Computed values

strontium tin oxide (SrSnO3) (Imma, orthorhombic); DFT-r2SCAN; total energy with respect to the I4/mcm structure -2.78 meV per atom
C2TaV (P-6m2, hexagonal); DFT-PBE; mass per unit volume 10.45 g/cm3; nearest-neighbor distance averaged over all atoms 2.141 angstrom; cell length a 3.041 angstrom; length of lattice vector c 5.078 angstrom; ⟨d⟩ from the V site to its 6 NNs 2.115 angstrom
HgMgO4Zn2 (Ima2, orthorhombic); DFT-PBEsol; formation enthalpy -1.4 eV/atom
europium(II) selenide (EuSe) (Fm-3m, cubic); DFT-PBEsol; net magnetic moment μ 3.5 μ_B/atom [measured: saturation moment per atom = 3.5 μB]
Cu2CdHfO4 (P4mm); rVV10; mass per unit volume 7.824 g/cm3; nearest-neighbor distance averaged over all atoms 2.120 angstrom; cell length a 3.975 angstrom; length of lattice vector c 6.476 angstrom; ⟨d⟩ from the Hf site to its 4 NNs 2.064 angstrom
BaHfSbBi (R3m); DFT-PBE; electronic density of states near the Fermi level (within about 0.2 eV) 0.241 states/eV per atom; Fermi velocity averaged over the Fermi surface 5.679 10⁵ m/s
Hg6SeTe5 (P3m1), +1.2% shear strain between [1-100] and [0001]; DFT (LDA); energy relative to the unstrained structure 0.184 meV per atom; shear stress 0.149 GPa
HfN4Si2 (Cc, monoclinic); DFT-PBEsol; cell length a 6.201 angstrom; unit-cell parameter b 9.591 angstrom; length of lattice vector c 5.681 angstrom; mass per unit volume 6.513 g/cm3; nearest-neighbor distance averaged over all atoms 1.761 angstrom; lattice angle β of the conventional cell 118.7 deg
HfN3VZr (P-3m1, trigonal); DFT-PBEsol; calculated energy gap 0.0 eV
N8Sn3Zr3 (P-6, hexagonal); DFT-PBE; cell volume per atom 17 Å^3/atom
CdIn4O8Zn (F-43m, cubic); MS2; CBM effective mass 0.18 m₀
BGa2InN4 (Cm, monoclinic); GW (G0W0 from PBE); calculated energy gap 2.1 eV
HfReTaZn (F-43m, cubic); MACE-MPA-0 (machine-learned potential); Voigt–Reuss–Hill shear modulus 42.81 GPa; polycrystalline Young's modulus (Hill) 118.6 GPa; elastic tensor component C11 195.2 GPa; elastic tensor component C12 161.8 GPa; elastic tensor component C44 78.73 GPa; Poisson's ratio (Voigt–Reuss–Hill average) 0.386
MoO6Re (P4mm, tetragonal), uniaxially strained by +3% along [100]; DFT-PBEsol; length of lattice vector c 3.787 angstrom; mass per unit volume 5.766 g/cm3; nearest-neighbor distance averaged over all atoms 1.854 angstrom; shortest O–neighbor distance in the first coordination shell 1.812 angstrom; longest O bond length in the first coordination shell 1.975 angstrom; mean lateral strain ε_lat -1.066 %
AlGa2P2Sb (P3m1, trigonal); DFT-PBEsol; cell volume per atom 23 Å^3/atom
SnSi4 (R-3m), +1.2% biaxial strain in the (10-10) plane; PET-OMat-S (machine-learned potential); cell volume per atom 24 Å^3/atom